Calculated properties

When Ti4GaAlN2 [P-6m2] is calculated with PET-OMAD-S (machine-learned potential), the E_f is -1.33 eV per atom.
We ran PET-MAD-S 1.6 (machine-learned potential) on V4N5 [I4/m] and found that its E_f is -1.16 eV per atom.
When potassium astatide (KAt) [Fm-3m] is calculated with TM, the E_f is -1.48 eV per atom.
We ran r²SCAN on BaAgBiSe3 [P21/m] and found that its E_f is -1.03 eV per atom.